Computed values

The (F_O–N_O) defect complex in bixbyite In2O3 (C1 geometry, q = 0) was studied in PBEsol at r²SCAN's lattice, where its mean distance from N to 4 In neighbours (for the defect's N) equals 2.136 Å and its mean distance from F to 3 In neighbours (for the defect's F) equals 2.267 Å.